DFT results

Cs2ScCoBr6 (P-3m1), neutral Cs vacancy, 30-atom cell / PBEsol / total magnetic moment per cell: 7 μ_B / max. atomic spin moment ms: 2.042 μ_B
Mg2FeGa3(10-10) surface (P63/mmc), 13.5 Å thick / HSE06 (remark: doubtful) / spin polarization near EF: -0.31 %
Rh5Al (Cmmm), (010) surface, 11.4 Å film / r2SCAN / work function φ: 4.8 eV
HfFeNiSi2(100) surface (I-4m2), 5.5 Å thick / r2SCAN / N(E) within ~0.2 eV of EF: 0.606 states/eV per atom / spin polarization near EF: 11.72 % / max. atomic spin moment ms: 2.645 μ_B
VTeI (P21/m) / HSEsol / total magnetic moment per atom: 0.7 Bohr magnetons per atom
Ti5Ru4Pd (P4/mmm) / PBEsol / mean atomic volume: 14 Å^3/atom
Ta2NbN3 (P-6), bismuth incorporated on the tantalum sublattice (3-fold site), 1 out of 12 / PBEsol / N(E) within ~0.4 eV of EF: 0.146 states/eV per atom
ZrTi2N2O3 (C2/m), phosphorus incorporated on the nitrogen sublattice (next to 4 Ti), 1 out of 12 / PBEsol+DMFT / largest screened d-shell local moment in the paramagnetic phase: 0.033 μ_B / largest instantaneous d-electron local moment: 1.297 μ_B